Compound & Space group & Method & Remark & Excess enthalpy over a mechanical mixture of P21 InGaAlN₃ and P21 InGaScN₃ [meV/atom] \\
\hline
In₂Ga₂ScAlN₆ & P1, no. 1 & DFT (PBE) & doubtful: it includes the strain energy of another functional's geometry & 11.95 \\